Calculated properties

r2SCAN + T-matrix and Boltzmann transport run on rocksalt MgO, P on the O site (P(O)), charge state q = 0, spin S = 1/2, defect density 1×10²⁰ cm⁻³ (remark: this method missed its lab check; leaves out scattering by the defect's spin or reorientation; the change in the bonds probably reaches beyond the atoms calculated) finished: thermal conductivity (lattice part, 200 K) = 45.8 W/mK, thermal conductivity (lattice part, 400 K) = 26.7 W/mK, thermal conductivity (lattice part, 600 K) = 18.6 W/mK
r2SCAN + T-matrix and Boltzmann transport run on zincblende GaAs, Bi on the Ga site (Bi(Ga)), charge q = 0, n_def = 1×10²⁰ cm⁻³ (remark: this method missed its lab check) finished: thermal conductivity (lattice part, 200 K) = 24.8 W/mK, thermal conductivity (lattice part, 400 K) = 15.0 W/mK, thermal conductivity (lattice part, 600 K) = 10.8 W/mK
PBEsol (partly with r2SCAN force constants) + T-matrix and Boltzmann transport run on beta-Si3N4 (P63/m), Ti on Si's site, neutral, 1e20 defects/cm³, averaged over directions (remark: the same calculation in r2SCAN missed its lab check; this method makes the pure crystal's conductivity far too high) finished: thermal conductivity (lattice part, 200 K) = 127 W/mK, thermal conductivity (lattice part, 400 K) = 68.3 W/mK, thermal conductivity (lattice part, 600 K) = 47.3 W/mK
PBEsol (partly with r2SCAN force constants) + T-matrix and Boltzmann transport run on c-Si, Zn on a lattice site (Zn(Si)), neutral defect with 2 unpaired electrons, concentration 1 × 10²⁰ cm⁻³ (remark: the same calculation in r2SCAN missed its lab check; leaves out scattering by the defect's spin or reorientation; rough, as its electronic state depends on the k-points) finished: thermal conductivity (lattice part, 200 K) = 89.8 W/mK, thermal conductivity (lattice part, 400 K) = 48.3 W/mK, thermal conductivity (lattice part, 600 K) = 34.0 W/mK
r2SCAN + T-matrix and Boltzmann transport run on ZB InP, Ge on the P site (Ge(P)), 1E20 defects/cc, defect charge -1, free-carrier scattering off (remark: this method missed its lab check on dopants that give free carriers; the defect's scattering is probably a little low) finished: thermal conductivity (lattice part, 200 K) = 52.8 W/mK, thermal conductivity (lattice part, 400 K) = 27.5 W/mK, thermal conductivity (lattice part, 600 K) = 17.9 W/mK
PBEsol (partly with r2SCAN force constants) + T-matrix and Boltzmann transport run on hexagonal GaN, Ir on the Ga site (Ir(Ga)), q = +2, defect density 1×10²⁰ cm⁻³, without phonon-carrier scattering, orientational average (remark: the same calculation in r2SCAN missed its lab check on dopants that give free carriers; the defect's scattering is probably a little low; from a small supercell, whose images affect the defect strongly) finished: thermal conductivity (lattice part, 200 K) = 112 W/mK, thermal conductivity (lattice part, 400 K) = 65.1 W/mK, thermal conductivity (lattice part, 600 K) = 48.5 W/mK
r2SCAN + T-matrix and Boltzmann transport run on C (Fd-3m), interstitial Fe, charge +1, 1 unpaired electron, no free-carrier scattering, 1e20 defects/cm³ (remark: this method missed its lab check on dopants that give free carriers; leaves out scattering by the defect's spin or reorientation) finished: thermal conductivity (lattice part, 200 K) = 735 W/mK, thermal conductivity (lattice part, 400 K) = 336 W/mK, thermal conductivity (lattice part, 600 K) = 297 W/mK
HSE06 (partly with r2SCAN force constants) + T-matrix and Boltzmann transport run on 4H-SiC (P63mc), Li on Si's site, 4H polytype, quasi-cubic (k) Si site, charge -3, no free-carrier scattering, 1e20 defects/cm³, averaged over directions (remark: the same calculation in r2SCAN missed its lab check on dopants that give free carriers; the defect's scattering is probably a little low) finished: thermal conductivity (lattice part, 200 K) = 518 W/mK, thermal conductivity (lattice part, 400 K) = 208 W/mK, thermal conductivity (lattice part, 600 K) = 133 W/mK
r2SCAN + T-matrix and Boltzmann transport run on ZnInGaO4 (R3m), vacancy on O's site, ordered model, (3 Ga + 1 Zn)-coordinated O site, charge +2, no free-carrier scattering, 1e20 defects/cm³, averaged over directions (remark: this method missed its lab check on dopants that give free carriers; the defect's scattering is probably a little low; the change in the bonds probably reaches beyond the atoms calculated; the real, disordered material conducts heat much less well; a lower structure may have been missed; this charge state may not be the stable one) finished: thermal conductivity (lattice part, 200 K) = 31.2 W/mK, thermal conductivity (lattice part, 400 K) = 14.5 W/mK, thermal conductivity (lattice part, 600 K) = 9.64 W/mK
HSE06 (partly with r2SCAN force constants) + T-matrix and Boltzmann transport run on BN (F-43m), vacancy on N's site, charge +3, no free-carrier scattering, 1e20 defects/cm³ (remark: the same calculation in r2SCAN missed its lab check on dopants that give free carriers; the defect's scattering is probably a little low; a lower structure may have been missed; this charge state may not be the stable one) finished: thermal conductivity (lattice part, 200 K) = 528 W/mK, thermal conductivity (lattice part, 400 K) = 232 W/mK, thermal conductivity (lattice part, 600 K) = 191 W/mK
HSE06 (partly with r2SCAN force constants) + T-matrix and Boltzmann transport run on monoclinic HfO2, C on the O site (C(O)), C relaxed away from the three-coordinate oxygen site, resembling a vacancy–interstitial complex, +4 charge state, 1×10²⁰ defects per cm³, electron–phonon scattering not included, orientationally averaged (remark: the same calculation in r2SCAN missed its lab check on dopants that give free carriers; the defect's scattering is probably a little low; the host's anharmonic force constants fit less well than usual) finished: thermal conductivity (lattice part, 200 K) = 12.3 W/mK, thermal conductivity (lattice part, 400 K) = 7.19 W/mK, thermal conductivity (lattice part, 600 K) = 5.28 W/mK
PBEsol (partly with r2SCAN force constants) + T-matrix and Boltzmann transport run on cubic AlAs, Ge on the Al site (Ge(Al)), 1E20 defects/cc, defect charge +1, free-carrier scattering off (remark: the same calculation in r2SCAN missed its lab check on dopants that give free carriers; the defect's scattering is probably a little low) finished: thermal conductivity (lattice part, 200 K) = 71.9 W/mK, thermal conductivity (lattice part, 400 K) = 36.6 W/mK, thermal conductivity (lattice part, 600 K) = 23.7 W/mK
PBEsol (partly with r2SCAN force constants) + T-matrix and Boltzmann transport run on wurtzite ZnO (P6_3mc, No. 186), O vacancy, q = +2, defect density 1×10²⁰ cm⁻³, without phonon-carrier scattering, orientational average (remark: the same calculation in r2SCAN missed its lab check on dopants that give free carriers; the defect's scattering is probably a little low; a lower structure may have been missed; this charge state may not be the stable one) finished: thermal conductivity (lattice part, 200 K) = 37.9 W/mK, thermal conductivity (lattice part, 400 K) = 20.5 W/mK, thermal conductivity (lattice part, 600 K) = 13.8 W/mK
PBEsol (partly with r2SCAN force constants) + T-matrix and Boltzmann transport run on cubic BAs (F-43m), Sn on B's site, charge +1, no free-carrier scattering, 1e20 defects/cm³ (remark: the same calculation in r2SCAN missed its lab check on dopants that give free carriers; from a small supercell, whose images affect the defect strongly) finished: thermal conductivity (lattice part, 200 K) = 180 W/mK, thermal conductivity (lattice part, 400 K) = 122 W/mK, thermal conductivity (lattice part, 600 K) = 97.5 W/mK
HSE06 (partly with r2SCAN force constants) + T-matrix and Boltzmann transport run on diamond-cubic Ge (Fd-3m, No. 227), Li on a lattice site (Li(Ge)), charge state -3, off-site Li (interstitial–vacancy-like), free-carrier scattering neglected, defect concentration 1×10²⁰ cm⁻³ (remark: the same calculation in r2SCAN missed its lab check on dopants that give free carriers; rough, as its electronic state depends on the k-points; rough, as an atom is too loosely held to be harmonic) finished: thermal conductivity (lattice part, 200 K) = 31.9 W/mK, thermal conductivity (lattice part, 400 K) = 20.4 W/mK, thermal conductivity (lattice part, 600 K) = 15.5 W/mK
PBEsol (partly with r2SCAN force constants) + T-matrix and Boltzmann transport run on AlN, Bi dopant on an Al site, neutral defects, 1 × 10²⁰ cm⁻³, directionally averaged (remark: the same calculation in r2SCAN missed its lab check) finished: thermal conductivity (lattice part, 200 K) = 104 W/mK, thermal conductivity (lattice part, 400 K) = 76.8 W/mK, thermal conductivity (lattice part, 600 K) = 59.3 W/mK
r2SCAN + T-matrix and Boltzmann transport run on beta-Ga2O3 (C2/m), Fe on Ga's site, octahedral Ga site, charge +2, 3 unpaired electrons, no free-carrier scattering, 1e20 defects/cm³, averaged over directions (remark: this method missed its lab check on dopants that give free carriers; the defect's scattering is probably a little low; leaves out scattering by the defect's spin or reorientation; the change in the bonds probably reaches beyond the atoms calculated) finished: thermal conductivity (lattice part, 200 K) = 25.8 W/mK, thermal conductivity (lattice part, 400 K) = 12.2 W/mK, thermal conductivity (lattice part, 600 K) = 8.09 W/mK
HSE06 (partly with r2SCAN force constants) + T-matrix and Boltzmann transport run on zincblende AlP (F-43m, No. 216), O on the P site (O(P)), off-centre O configuration, q = -1, n_def = 1 × 10^20 cm^-3, phonon–electron scattering omitted (remark: the same calculation in r2SCAN missed its lab check on dopants that give free carriers; the defect's scattering is probably a little low) finished: thermal conductivity (lattice part, 200 K) = 68.2 W/mK, thermal conductivity (lattice part, 400 K) = 38.6 W/mK, thermal conductivity (lattice part, 600 K) = 28.0 W/mK
PBEsol (partly with r2SCAN force constants) + T-matrix and Boltzmann transport run on α-Al2O3 (R-3c, No. 167), C on the Al site (C(Al)), q = +1, C relaxed off-site, no electron–phonon scattering, defect density 1e20 cm⁻³, isotropic average (remark: the same calculation in r2SCAN missed its lab check on dopants that give free carriers; the defect's scattering is probably a little low) finished: thermal conductivity (lattice part, 200 K) = 47.0 W/mK, thermal conductivity (lattice part, 400 K) = 20.7 W/mK, thermal conductivity (lattice part, 600 K) = 14.1 W/mK
PBEsol (partly with r2SCAN force constants) + T-matrix and Boltzmann transport run on cassiterite (SnO2), Fe on the Sn site (Fe(Sn)), charge state +1, 3 unpaired electrons, free-carrier scattering neglected, defect concentration 1 × 10²⁰ cm⁻³, directionally averaged (remark: the same calculation in r2SCAN missed its lab check on dopants that give free carriers; the defect's scattering is probably a little low; leaves out scattering by the defect's spin or reorientation; the change in the bonds probably reaches beyond the atoms calculated; sensitive to a small gap between the defect's levels) finished: thermal conductivity (lattice part, 200 K) = 46.1 W/mK, thermal conductivity (lattice part, 400 K) = 22.8 W/mK, thermal conductivity (lattice part, 600 K) = 15.1 W/mK
PBEsol (partly with r2SCAN force constants) + T-matrix and Boltzmann transport run on zinc-blende GeSi (F-43m), La on Ge's site, ordered model, charge -1, La relaxed off the site, like an interstitial beside a vacancy, no free-carrier scattering, 1e20 defects/cm³ (remark: the same calculation in r2SCAN missed its lab check on dopants that give free carriers; from a small supercell, whose images affect the defect strongly; the real, disordered material conducts heat much less well; rough, as an atom is too loosely held to be harmonic) finished: thermal conductivity (lattice part, 200 K) = 24.9 W/mK, thermal conductivity (lattice part, 400 K) = 16.3 W/mK, thermal conductivity (lattice part, 600 K) = 13.1 W/mK
r2SCAN + T-matrix and Boltzmann transport run on zincblende BP (F-43m, No. 216), Li in an interstitial position (Li(i)), 1E20 defects/cc, defect charge +1, free-carrier scattering off (remark: this method missed its lab check on dopants that give free carriers) finished: thermal conductivity (lattice part, 200 K) = 658 W/mK, thermal conductivity (lattice part, 400 K) = 259 W/mK, thermal conductivity (lattice part, 600 K) = 165 W/mK